Simulation summary

anti-Th3P4-type Tb4Bi3, (110) slab, outermost layer a half-occupied layer of Bi, subsurface Tb / r2SCAN+rVV10 / work function: 3.6 eV
NiSi2 (No. 225), (100) slab, outermost layer a half-occupied layer of Ni, subsurface 2 Si / DFT-r2SCAN / work function: 4.8 eV [experimental value: NiSi2 (Fm-3m): work function = 5.03 eV]
Zr3Ti2Ga3 (No. 193), (10-11) slab, outermost layer TiGa, subsurface ZrGa / DFT-r2SCAN / work function: 3.8 eV
Sr3Hg2 (No. 127), (100) slab, outermost layer Hg, subsurface Sr / DFT-r2SCAN / work function: 2.7 eV
NiSi64 (No. 215), (111) slab, outermost layer Ni, subsurface 16 Si / DFT-r2SCAN / work function: 4.8 eV
LuAgPb (No. 189), (11-21) slab, outermost layer 2 Pb, subsurface 2 Lu / DFT-r2SCAN / work function: 4.1 eV
MnIr3Al4 (No. 47), (011) slab, outermost layer IrAl, subsurface IrAl and IrAl / DFT-r2SCAN / work function: 4.2 eV
rhombohedral CuTi2S4, (0001) slab, outermost layer Ti, subsurface Cu and 4 S / DFT-r2SCAN / work function: 3.3 eV
SmOs4B4 (No. 86), (100) slab, outermost layer a half-occupied layer of Sm, subsurface Os / DFT-r2SCAN / work function: 3.6 eV
BaLaPd4Sn2 (No. 187), (10-11) slab, outermost layer Pd, subsurface Sn / DFT-r2SCAN / work function: 3.9 eV
SbTeSe3 (No. 11), (001) slab, outermost layer a half-occupied layer of Se, subsurface Se and Sb / r2SCAN+rVV10 / work function: 5.0 eV
GdB12 (No. 225), (110) slab, outermost layer 5 B, subsurface 5 B / DFT-r2SCAN / work function: 5.4 eV
ScNi2In (Fm-3m), (100) surface, ending in ScIn over 2 Ni / DFT-r2SCAN / work function: 3.7 eV
Li4Ba3Bi4 (Immm), (100) surface, ending in Li4Ba3Bi4 over Li4Ba3Bi4 / r2SCAN+rVV10 / work function: 3.3 eV
YMgGa (No. 189), (0001) slab, outermost layer Mg3Ga2, subsurface Y3Ga / DFT-r2SCAN / work function: 3.7 eV
TaNb2Mn3 (No. 123), (001) slab, outermost layer Mn, subsurface Ta / DFT-r2SCAN / work function: 3.8 eV
Yb2MgS4 thiospinel, (110) slab, outermost layer YbS2, subsurface YbMgS2 / DFT-r2SCAN / work function: 5.1 eV
Sr2Ca2SbAsO (No. 107), (100) slab, outermost layer Sr2Ca2SbAsO, subsurface Sr2Ca2SbAsO / r2SCAN+rVV10 / work function: 3.0 eV
TaRh2 (No. 62), (013) slab, outermost layer TaRh2, subsurface TaRh2 / DFT-r2SCAN / work function: 4.9 eV
LaAgSb2 (No. 129), (001) slab, outermost layer La, subsurface Sb / r2SCAN+rVV10 / work function: 2.6 eV
BaLaZn2Ge2 (No. 164), (10-11) slab, outermost layer Zn, subsurface Ge / DFT-r2SCAN / work function: 3.2 eV
Ni2GeSi (No. 11), (100) slab, outermost layer a half-occupied layer of Ge, subsurface Ni / DFT-r2SCAN / work function: 4.8 eV
CuCr2O6 (No. 2), (01-1) slab, outermost layer O, subsurface Cr / DFT-r2SCAN / work function: 6.5 eV
Sn4Se3S2 (C2/m), (20-1) surface, ending in half a plane of Sn over S / r2SCAN+rVV10 / work function: 4.4 eV
EuCu4Al8 (No. 139), (100) slab, outermost layer Al, subsurface Al and 4 Cu / DFT-r2SCAN / work function: 4.4 eV
YRu4B4 (No. 142), (110) slab, outermost layer RuB, subsurface B / DFT-r2SCAN / work function: 4.9 eV
NiRh2Se4 (C2/m), (100) surface, ending in Ni over 2 Se / DFT-r2SCAN / work function: 4.3 eV
Sc6CN2 (No. 12), (001) slab, outermost layer a half-occupied layer of N, subsurface Sc, Sc and N / DFT-r2SCAN / work function: 3.5 eV
GdFe4B (P6/mmm), (10-10) surface, ending in Gd2Fe2 over FeB / DFT-r2SCAN / work function: 3.6 eV
orthorhombic OsB2 (Pmmn), (110) surface, ending in B over Os / DFT-r2SCAN / work function: 5.5 eV
Sc3Ni2Si4 (No. 62), (101) slab, outermost layer Sc, subsurface Sc and ScSi / DFT-r2SCAN / work function: 3.0 eV
NbSiP (No. 129), (100) slab, outermost layer a half-occupied layer of NbSiP, subsurface NbSiP / DFT-r2SCAN / work function: 4.8 eV